Calculated properties

HfO2 (hafnium dioxide) in P2_1/c, No. 14, baddeleyite, a < b < c, β = 100°, uniaxial tensile stress along [100] | r2SCAN | true stress in tension at 1% strain: 2.45 GPa | true stress in tension at 2.5% strain: 6.36 GPa | true stress in tension at 5% strain: 13.0 GPa | true stress in tension at 7.5% strain: 19.4 GPa | true stress in tension at 8.8% strain: 22.5 GPa | true stress in tension at 10% strain: 25.3 GPa
HfO2, tetragonal, S.G. P42/nmc, cation sites 9.38% La and 9.38% P, cell and ions relaxed to zero stress, single Hf26La3P3O64 SQS cell | r²SCAN+rVV10 (remark: the tetragonal cell is distorted, and is tetragonal only on average) | average Z*_Born(La): 4.26 e | average Z*_Born(Hf): 5.18 e | average Z*_Born(P): 4.10 e | average Z*_Born(O): -2.50 e
otherwise H-terminated Si(001)-(2×1), reaction H2O(g) → OH* + H* (dissociative adsorption) at neighbouring atoms of two dimers in one row (bare Si and bare Si), in-plane supercell area 2.36 nm² | transition-state theory on HSE06-D3(BJ)//r²SCAN+rVV10 (remark: r2SCAN+rVV10 missed its lab check on barriers) | log10 r (r in s⁻¹ per free site), from the gas phase at 1 Torr and 1000 °C: 4.7
gaseous AsHCl2, name: dichloroarsine | binary-encounter-Bethe (BEB) theory on Hartree-Fock orbitals with an ωB97M-V threshold (remark: not checked against measurements) | total electron ionization cross section at 100 eV: 9.61 Å² | total electron ionization cross section at 200 eV: 7.31 Å² | total electron ionization cross section at 500 eV: 4.14 Å² | total electron ionization cross section at 1000 eV: 2.47 Å²
gas-phase dissociation Ru(allyl)I(CO)2⁻ → Ru(allyl)I(CO)⁻ + CO | ωB97M-V//ωB97X-D3(BJ) (remark: not checked against measurements) | dissociation energy at 0 K: 1.32 eV
FeB-type TiSi in Pnma | rev-vdW-DF2 | atomic volume: 14.8 A^3/atom
ReBr4⁻ + Br dissociation channel of isolated ReBr5⁻ | ωB97M-V//ωB97X-D3(BJ) (remark: not checked against measurements; far from the other functionals) | dissociation energy at 0 K: 2.25 eV
an O vacancy near the interface of Si4O5N2 on Si(001), 1.3 Å into the amorphous Si4O5N2 from interface 2, at a site bonded to 2 Si | HSE06 (remark: one site in one model; shallow levels aren't counted) | stable charge state throughout the Si band gap: 0.00 e
gas-phase dissociative electron attachment e⁻ + SnMeI3 → SnMeI2⁻ + I | ωB97M-V//ωB97X-D3(BJ) (remark: not checked against measurements) | thermodynamic energy threshold E_thr at 0 K: -0.77 eV
glassy InGaZnO4, Zn atom (neighbours O at 1.93, 1.99, 2.02 and 2.04 Å; H at 1.67 Å; nearest metal In at 2.95 Å; 1.67 Å from the defect) at interstitial H (charge 0; as H on metal; nearest metals Zn at 1.7 Å, In at 1.9 Å, Ga at 2.8 Å, Zn at 2.8 Å and In at 2.9 Å) | LAK on r²SCAN geometries (remark: a learned potential made the glass; the structure isn't a minimum in HSE06; the isotropic part lacks core polarization; this form is never the stable one in HSE06) | Fermi contact term a_iso for ⁶⁷Zn: -34.7 MHz | smallest-magnitude principal value of the ⁶⁷Zn hyperfine tensor: -14.2 MHz | intermediate-magnitude principal value of the ⁶⁷Zn hyperfine tensor: -37.3 MHz | ⁶⁷Zn HFC tensor principal value of greatest magnitude: -52.5 MHz
an O vacancy in amorphous In2O3, 180-atom sample no. 4 | r2SCAN (remark: a learned potential made the glass; not checked against measurements) | average energy across every O site after local relaxation only, relative to the most stable form found, +2 charge state: 1.28 eV | site-to-site standard deviation of the energy across all O sites, charge state +2, local relaxation only: 0.59 eV
gaseous tris(dimethylamido)antimony (Sb(NMe2)3), C atom (bonded to 3 H and N; one of 6 alike), free molecule | RPBE ΔSCF on r²SCAN+rVV10 geometries (remark: its lab check passed, but lacked some of these elements) | C 1s CEBE (vs. vacuum, calibrated to one measured line): 290.79 eV | C 1s XPS peak shift in binding energy, referenced to C with 4 bonded H neighbours in CH4 vapour: -0.05 eV
gaseous HfCl(NH2)3⁺, doublet, cation of: triamidochlorohafnium | ωB97X-D3(BJ) | maximum N–Hf–N valence angle: 112 deg
gadolinium-doped tetragonal Hf0.5Zr0.5O2 (space group P42/nmc) with Gd on 6.25% of its cation sites and compensating vacancies on 1.56% of its O sites, lattice-matched to the polar phase's (111) plane under -1% biaxial strain, own minimum-energy orientation, cation disorder from a single Hf15Zr15Gd2O63 SQS | LDA (remark: not checked against measurements) | ⟨ε∞⟩: 5.35
substrate-free Hf0.5Zr0.5O2 film with a thickness of 4 cation layers, cut parallel to the (111) plane of the polar Pca21 crystal, polar axis: c, ordering: alternate Hf and Zr planes, adsorbates: none | LDA on r²SCAN+rVV10 geometries (remark: not checked against measurements; includes the effect of the field from its faces' net charge) | surface excess energy per unit area relative to the parent crystal, averaged over both sides: 1.563 J m⁻² | energy measured from that of the bulk P21/c monoclinic structure: 596.7 meV per cation
amorphous indium-zinc oxide (1:3 In:Zn), O atom (bonded to 1 In and 3 Zn; 3.72 Å from the defect) at interstitial H (charge +1; as a hydroxyl; nearest metals Zn at 2.5 Å, Zn at 2.5 Å, Zn at 2.6 Å, Zn at 2.6 Å and Zn at 2.6 Å) | LAK on r²SCAN geometries (remark: such values missed their lab check; a learned potential made the glass; includes a lasting rearrangement of the glass) | ¹⁷O NMR quadrupolar coupling parameter C_Q: -3.28 MHz
gaseous ZrCl3 | PBE0-D3(BJ) | static dipole moment: 0.00 D | E_HOMO: -6.25 eV | theoretical energy gap between the HOMO and LUMO: 3.61 eV | ZPVE: 8.6 kJ/mol | S°(298 K): 342 J/(mol K)
(0001)-oriented WZ AlN between two shorted SrIrO3(001) electrodes terminated by SrO planes, ferroelectric thickness 8 cation layers, mismatch strain applied to the cubic perovskite SrIrO3, abrupt junctions, one domain | TASK on r²SCAN+rVV10 geometries (remark: the same calculation in HSE06 missed its lab check; an electrode reconstructed; carriers spilled into the film in r2SCAN+rVV10, so barriers and fields reflect a pinned band edge, not the interface) | electron barrier height for polarization directed away from the interface: 6.14 eV | electron Schottky barrier height with polarization pointing toward the interface: 2.79 eV | hole SBH at the interface on the tail side of the polarization vector: -0.23 eV | hole barrier height for polarization directed toward the interface: 3.12 eV
amorphous indium-gallium oxide (3:1 In:Ga), In atom (with a share of the trapped electrons; neighbours O at 2.12, 2.13, 2.27, 2.48 and 2.52 Å; nearest metal In at 2.98 Å; 3.8 Å from the defect) at interstitial H (charge -1; as a hydroxyl; nearest metals In at 2.6 Å, In at 2.8 Å, In at 2.8 Å, In at 2.9 Å and Ga at 3.0 Å) | r2SCAN (remark: such values missed their lab check, which had only other elements; a learned potential made the glass; the structure isn't a minimum in HSE06; it may ionize in a larger cell; metals trap two of the electrons, and in HSE06 such forms are almost never as stable as charge +1; includes a lasting rearrangement of the glass; the sign means little, as η is near 1) | ¹¹⁵In NMR quadrupolar coupling parameter C_Q: 224 MHz | electric-field-gradient (EFG) asymmetry η: 0.97
H-covered Ge(001)-2×1, with its top layer of Si, band of the antisymmetric stretch of H bonded to two Si (one mode per cell) at the reacting site after the step H* + H* → H2(g) (with both atoms from the first of two neighbouring top atoms that aren't dimerised (SiH-H and SiH-H); each site atom also has an outer H), 2.6 nm² per periodic cell | r²SCAN+rVV10 (remark: not checked against measurements; this method's intensities are noisy on Si and Ge, and weak ones by twofold or more; the product may have lower forms) | infrared intensity I⊥ (per cell, field perpendicular to the surface plane): 2.0 km/mol
Si(OSiH3)(OH)2-OSiH3 + 2 HF reaction (aqueous, Si-O cleavage, SiO2 cluster model), associative reaction path, 1 M etchant as a preformed complex, 3 added explicit waters | LC-ωPBE-D3(BJ)/SMD//B3LYP-D4 (remark: this method missed its lab check; the change with temperature is unreliable) | decadic logarithm of the Eyring–Polanyi rate per bond in s⁻¹ at 80 °C with the pre-formed etchant complex at 1 mol dm⁻³: 1.2
adsorbate-free Co(0001), surface Co atom (bonded to 9 Co, and to As of the adsorbate; level with the adsorbate-free surface's top heavy atom; one of 2 alike) beside reacted AsH3 (split into As (on Co) and 3 × H (on Co)), surface concentration Γ = 1.19 nm⁻² | r²SCAN ΔSCF on r²SCAN+rVV10 geometries (remark: its lab check passed, but had no case like this; other products may be lower; about the mean of a spin-split line) | EB(Co 2p3/2) − EB(substrate Co 2p3/2): -0.05 eV | Co 2p3/2 CLS in the initial-state approximation, relative to the substrate peak: -0.06 eV | final-state relaxation term in BE(Co 2p3/2) − BE(substrate Co 2p3/2): 0.01 eV
acid-mediated hydrolysis of the silicon–fluorine bond by aqueous H3O⁺ on a halogen-etched silicon surface modeled as a Si(SiH3)3–F cluster, with 3 extra water molecules treated explicitly, 1 mol L⁻¹ etchant, direct pathway involving no adduct | ωB97M-V/SMD//B3LYP-D4 (remark: this method missed its lab check; a structure keeps a stray imaginary mode; rough, as its top isn't a saddle; probably too high, as the hydronium must stay beside the bond) | activation free energy at 25 °C (largest rise from the reactants or any earlier minimum): 91.2 kJ/mol | per-bond log10 TST rate (rate in s⁻¹) for 1 M etchant at T = 25 °C: -3.2 | log k2 (Eyring, per bond, k2 in M⁻¹ s⁻¹, 25 °C, infinite dilution): -3.2
gaseous SnHCl3⁺, doublet, cation of: trichlorohydridotin | ωB97X-D3(BJ) | zero-point vibrational energy: 0.286 eV | ω_min (harmonic): 94 cm⁻¹ | max. harmonic vib. freq.: 2094 cm⁻¹